tetragonal Al2 Li1 Na1 Se4 (space group I-4) by PET-OMAD-S+D3(BJ) (machine-learned potential) (remark: doubtful: it relaxed to a cell whose proportions differ from the given one's by over 8%) -> heat of formation -0.97 eV atom⁻¹
Au3Cd5 (space group C2/c) by r²SCAN -> density of states within about 0.4 eV of the Fermi energy 0.213 states/eV per atom